Q: What does r2SCAN give for Ba2SnZr3O9 (barium tin zirconium oxide) [P4/mmm, no. 123]?
A: The volume is 14.7 Å³ per atom.

Q: What does rev-vdW-DF2 give for MgSc2SnO6 (magnesium scandium tin oxide) [P-3m1, no. 164]?
A: The volume is 12.5 Å³ per atom.

Q: What does PET-MAD-S 1.6 (machine-learned potential) give for Ti3NbSiC2 [Cmcm]?
A: The volume is 12.8 Å³ per atom.

Q: What does PET-OMat-S (machine-learned potential) give for Ag2Li2TiS4 (silver lithium titanium sulfide) [I-42m, no. 121]?
A: The volume is 21.4 Å³ per atom.